* IrLaOs3Sb12 [No. 148], temperature: 300: DFT-r2SCAN lattice thermal conductivity along [001] at 300 K obtained by solving the BTE with r2SCAN force constants 1.95 W/m·K
* Be8SnTe10 [No. 17], temperature: 300: r2SCAN+rVV10 lattice thermal conductivity along [001] at 300 K obtained by solving the BTE with r2SCAN force constants 6.59 W/m·K
* Cd2Cs2MgTe4 [No. 62], temperature: 300: r2SCAN+rVV10 lattice thermal conductivity along [001] at 300 K obtained by solving the BTE with r2SCAN force constants 0.35 W/m·K
* Sr2LaNb4SbO8 [P21/m], temperature: 300: DFT-r2SCAN lattice thermal conductivity along [001] at 300 K obtained by solving the BTE with r2SCAN force constants 1.56 W/m·K